Computed values

At the DFT (LDA) level, the (101) facet of cadmium oxide (CdO) (space group I4/m) (10.4 Å film) shows an electron affinity (EA) of 5.20 eV.
At the TM level, the (110) facet of LiSb$_3$O$_4$Cl$_2$ (space group Amm2) (7.5 Å film) shows an electron affinity (EA) of 3.32 eV.
At the BEEF-vdW level, the (100) facet of MgCd$_2$Hg$_2$S$_5$ (space group Imm2) (8.2 Å film) shows an electron affinity (EA) of 4.78 eV.
According to DFT-r2SCAN, the (111) surface of vacancy-ordered double perovskite Cs2HfBr6 (space group Fm-3m) (18.7 Å film) has an electron affinity (EA) of 2.80 eV.
According to DFT (LDA), the (010) surface of MgZn3SSe3 (space group Cm) (10.0 Å film) has an electron affinity (EA) of 4.11 eV.
At the DFT (LDA) level, a sheet of PtS2Cl2 (space group C2/m) (2 layers) shows an electron affinity (EA) of 6.26 eV.
According to DFT (LDA), a two-dimensional structure of Sb$_3$AsSe$_6$ (space group P2$_1$/m) (2 layers) has an electron affinity (EA) of 4.80 eV.
At the rVV10 level, the (010) surface of Li2S (space group Pnma) (3.8 Å film) shows an electron affinity (EA) of 1.98 eV.